{"compound": "amorphous InGaZnO₄ with a low mass density of 5.24 g cm⁻³", "system": "O atom (neighbours Ga at 1.89 Å (which has 4 O), Zn at 1.89 Å (2 O), Zn at 1.97 Å (4 O); 3.33 Å from the defect) at an O vacancy (charge +1; the missing O was bonded to 2 In and 1 Zn; nearest metals Zn at 1.9 Å, In at 2.3 Å, In at 2.5 Å, Ga at 3.1 Å and Ga at 3.8 Å)", "method": "r²SCAN", "remark": "a learned potential made the glass; this form is never the stable one in HSE06", "s-projected atomic spin population (PAW sphere) [electrons]": 0.006, "np↑ − np↓ within the atomic PAW sphere [electrons]": 0.040}